Simulation summary

CaFeOTe in No. 11, (001) biaxial strain, ε_∥ = +2%, ε_⊥ = 0 | PET-OMat-S (machine-learned potential) | energy relative to the unstrained structure 7.443 meV per atom | average of the two in-plane principal stresses (tension taken as positive) 2.545 GPa
AgInGa5 in No. 123, -2.4% (110) biaxial strain | DFT (LDA) | electronic DOS in a window of about ±0.2 eV centered on the Fermi energy 0.407 states/eV per atom
CoNi7 in Fm-3m | MVS | total magnetic moment per atom 0.91 Bohr magnetons per atom
Sn2Mg2SeTe3 in P3m1 | r²SCAN+rVV10 | V/N 36.7 Å^3/atom
Mg2Cd2ZnSe5 in No. 44 | r²SCAN-L | calculated E_g^dir 1.695 eV
Pu2Rh2In in No. 127 | DFT-r2SCAN | electronic DOS in a window of about ±0.2 eV centered on the Fermi energy 1.347 states/eV per atom | electron spin polarization in an energy window around E_F 69.38 % | maximum local spin moment 4.947 μ_B
Sn2CdBr6 in No. 162 | DFT (LDA) (remark: doubtful: it includes the strain energy of another functional's geometry) | E_f -1.03 eV per atom
BiPO4 in No. 141 | DFT-HSE06 | calculated E_g^dir 6.095 eV | median energy of optical excitations 9.846 eV